Calculated properties

formula; symmetry; case; theory; remark; result
wurtzite-stannite Cu2ZnSnS4; -; N_S defect, site 2a at 0 0.67 0.38; r²SCAN with HSE06 band edges; further charges may be stable; "charge-state transition level (0/−1) referenced to the VBM 0.47 eV; charge-state transition level (0/−1) under the CBM 0.75 eV"
orthorhombic Co2 Rh1 Si2 Y1 (011); Imma, orthorhombic; Y-terminated, with 2 Co beneath and, on the other side, Si-terminated, with Si and Co2Rh2 beneath; DFT (r2SCAN); -; "mean surface excess energy per unit area 2.44 J m-2; mean surface stress (f_xx + f_yy)/2 (tension positive) 1.6 N/m"
cubic Cu2 Mg1 Mn3 O8; P4332, cubic; -; DFT (r2SCAN); -; "ΔE_hull 0.0 meV/atom; cohesion energy 4.88 eV per atom; mass per unit volume 5.25 g/cm³"
orthorhombic Ga1 Ge1 Sc2 (001); Amm2, orthorhombic; Sc-terminated, with Ga beneath; DFT (r2SCAN); -; work function Φ 3.11 eV